DFT results

Q: What does MACE-MPA-0 (machine-learned potential) give for Au4Ni [#87]?
A: The volume per atom is 16.6 Å^3/atom.

Q: What does DFT-PBEsol give for a neutral Ag-on-Pd antisite (Ag_Pd) in AgPd3Ca2 [#166] (periodic cell with 24 atoms)?
A: The near-Fermi-level density of states (DOS, window half-width ≈ 0.4 eV) is 0.403 states/eV per atom.

Task: estimate the r2SCAN+D3(BJ)-ATM result for Zn-site W (W_Zn) (site 2 of 2) in V2Zn3O8 [#64] (1-in-6 replacement).
Answer: total spin moment m_s of the cell 4 μB and largest on-site spin moment 0.888 μB

Task: estimate the DFT-PBEsol result for AgPd9Mn2 [#123].
Answer: near-Fermi-level density of states (DOS, window half-width ≈ 0.4 eV) 0.981 states/eV per atom, electron spin polarization in an energy window around E_F 5.28 % and largest on-site spin moment 3.936 μB

Task: estimate the DFT (LDA) result for CsHSe(110) surface [#11] (film thickness 10.8 Å).
Answer: electron affinity 2.02 eV

Task: estimate the DFT-PBEsol result for Ag3AuIn4Sn4 [P-43m].
Answer: volume per atom 24.1 Å^3/atom

Q: What does DFT-r2SCAN give for Y6SbP2S3 [#2]?
A: The near-Fermi-level density of states (DOS, window half-width ≈ 0.4 eV) is 0.308 states/eV per atom.

Q: What does r2SCAN+D3(BJ)-ATM+SOC give for IrY2Si(010) surface [#38] (film thickness 6.2 Å)?
A: The near-Fermi-level density of states (DOS, window half-width ≈ 0.2 eV) is 0.733 states/eV per atom.

Q: What does PBEsol+DMFT give for InCo3 [#221]?
A: The computed VBM–CBM gap is 0.00 eV.

Q: What does TASK give for ScCo [Pm-3m]?
A: The net magnetization is 0.10 μB/atom.

Q: What does SevenNet-l3i5 (machine-learned potential) give for Te-site Cl (Cl_Te) in a sheet of ZrTe (1-in-18 replacement)?
A: The substitutional energy is -0.69 eV.

Q: What does HLE16 give for AgLiC2(11-20) surface [#187] (film thickness 7.5 Å)?
A: The electron affinity is 5.62 eV.